First-principles data

ZrPd2Ag in I4/mmm
functional: MACE-MPA-0 (machine-learned potential)
lowest optical phonon at the zone centre (negative if imaginary): 130.9 cm⁻¹

ScNaS2 in R-3m
functional: DFT (PBEsol)
lowest optical phonon at the zone centre (negative if imaginary): 144.9 cm⁻¹
mean lattice thermal conductivity at 300 K: 6.328 W/(m K)
lattice thermal conductivity across the c axis at 300 K: 7.872 W/(m K)
lattice thermal conductivity along the c axis at 300 K: 3.238 W/(m K)
mean lattice thermal conductivity at 300 K with a single isotope of each element: 6.357 W/(m K)

ordered AlP0.875As0.125 in F-43m
functional: DFT (PBEsol)
lowest optical phonon at the zone centre (negative if imaginary): 86.26 cm⁻¹
birefringence (extraordinary less ordinary index): 0.000

Ga2In2BAs5 in I-4m2
functional: DFT-LDA
lowest optical phonon at the zone centre (negative if imaginary): 43.29 cm⁻¹

L12 PtFe3 in Pm-3m, +1.5% (111) biaxial strain
functional: DFT (PBEsol)
lowest optical phonon at the zone centre (negative if imaginary): 134.5 cm⁻¹

double perovskite strontium aluminum niobate
functional: DFT (r2SCAN)
remark: doubtful: two programs disagree under PBEsol
lowest optical phonon at the zone centre (negative if imaginary): 43.13 cm⁻¹

Cu3Ir2Pt in P-6m2, +1.5% (0001) biaxial strain
functional: DFT (r2SCAN)
lowest optical phonon at the zone centre (negative if imaginary): 42.44 cm⁻¹

LiCsSe in P4/nmm
functional: DFT (PBEsol)
lowest optical phonon at the zone centre (negative if imaginary): 55.42 cm⁻¹
mean electronic relative permittivity: 4.603
long-wavelength refractive index (mean over directions): 2.146
birefringence (extraordinary less ordinary index): -0.074

YScO4 in Cm, at 3 GPa
functional: PET-OMAD-S (machine-learned potential)
lowest optical phonon at the zone centre (negative if imaginary): 166.3 cm⁻¹

Ti2MoC in C2/m
functional: HISS
lowest optical phonon at the zone centre (negative if imaginary): 142.5 cm⁻¹

CaTiPt2Sn in I-4m2
functional: PET-OMat-S (machine-learned potential)
lowest optical phonon at the zone centre (negative if imaginary): 77.04 cm⁻¹

In3GaS6 in R3
functional: MACE-MPA-0 (machine-learned potential)
lowest optical phonon at the zone centre (negative if imaginary): 57.57 cm⁻¹

NbSr2O4 in I4/mmm, P = 5 GPa
functional: MACE-MPA-0 (machine-learned potential)
lowest optical phonon at the zone centre (negative if imaginary): 83.38 cm⁻¹

MnS2 (manganese disulfide) in R-3m, (0001) biaxial strain, ε∥ = +3.6%, ε⊥ = 0
functional: rVV10
lowest optical phonon at the zone centre (negative if imaginary): 236.4 cm⁻¹

AlNaSi in P-6m2
functional: optB88-vdW
lowest optical phonon at the zone centre (negative if imaginary): 117.3 cm⁻¹

CdBaLi2Sb2 in C2/m
functional: AM05
remark: doubtful: this method may have relaxed the cell to another structure than the given one
lowest optical phonon at the zone centre (negative if imaginary): 39.66 cm⁻¹

Al2S3 in C2/m, -1% biaxial strain in the (001) plane
functional: MACE-MPA-0+D3(BJ) (machine-learned potential)
lowest optical phonon at the zone centre (negative if imaginary): 64.69 cm⁻¹

Ga3ScZn2O8 in R-3m
functional: DFT (r2SCAN)
lowest optical phonon at the zone centre (negative if imaginary): 122.2 cm⁻¹
mean electronic relative permittivity: 3.962
long-wavelength refractive index (mean over directions): 1.990
birefringence (extraordinary less ordinary index): 0.035

Cu2NiRh in Pmm2
functional: DFT (PBEsol)
lowest optical phonon at the zone centre (negative if imaginary): 121.2 cm⁻¹

ZnLiBa4 in P4/mmm
functional: DFT (PBEsol)
lowest optical phonon at the zone centre (negative if imaginary): 29.62 cm⁻¹
resistivity from phonons at 300 K (in the basal plane): 58.67 μΩ cm
resistivity from phonons at 300 K (along c): 183.5 μΩ cm
electron-phonon coupling constant λ: 0.481
electrons' mean free path at 300 K: 3.697 nm

SnCuYS3 in Ama2
functional: DFT (PBEsol)
lowest optical phonon at the zone centre (negative if imaginary): 46.11 cm⁻¹
mean electronic relative permittivity: 10.26
long-wavelength refractive index (mean over directions): 3.203

Sr2NiO2F2 in I4/mmm
functional: DFT (r2SCAN)
lowest optical phonon at the zone centre (negative if imaginary): 126.0 cm⁻¹

ScAcSO6 in P312
functional: SevenNet-0+D3(BJ) (machine-learned potential)
lowest optical phonon at the zone centre (negative if imaginary): -35.14 cm⁻¹

TaSi in Pnma, uniaxial strain ∥ [001]: -1%
functional: hybrid DFT (HSE06)
lowest optical phonon at the zone centre (negative if imaginary): 104.3 cm⁻¹

T′-lanthanum cuprate in I4/mmm, +3% (110) biaxial strain
functional: HISS
lowest optical phonon at the zone centre (negative if imaginary): 104.3 cm⁻¹

ZnPt5 in Cmmm
functional: DFT (r2SCAN)
lowest optical phonon at the zone centre (negative if imaginary): 89.42 cm⁻¹

Mg4GeTe3S2 in Cm, on the lattice of Mg4GeSe3S2
functional: DFT (PBEsol)
lowest optical phonon at the zone centre (negative if imaginary): 55.56 cm⁻¹

ZrNi2Cu3 in P6/mmm
functional: DFT (PBEsol)
lowest optical phonon at the zone centre (negative if imaginary): 40.99 cm⁻¹

Au4Pd2La in I4/mmm
functional: DFT (PBEsol)
lowest optical phonon at the zone centre (negative if imaginary): 50.86 cm⁻¹
resistivity from phonons at 300 K (in the basal plane): 10.35 μΩ cm
resistivity from phonons at 300 K (along c): 27.11 μΩ cm
electron-phonon coupling constant λ: 0.217
electrons' mean free path at 300 K: 13.43 nm

Mg3BeO4 in I-42m
functional: DFT (PBEsol)
lowest optical phonon at the zone centre (negative if imaginary): 268.7 cm⁻¹
mean electronic relative permittivity: 3.154
long-wavelength refractive index (mean over directions): 1.776
birefringence (extraordinary less ordinary index): 0.012

Sn3MgPb2Se6 in C2/m
functional: MACE-MPA-0 (machine-learned potential)
lowest optical phonon at the zone centre (negative if imaginary): -37.57 cm⁻¹

SnTi3 in Pm-3m
functional: DFT (PBEsol)
lowest optical phonon at the zone centre (negative if imaginary): 165.0 cm⁻¹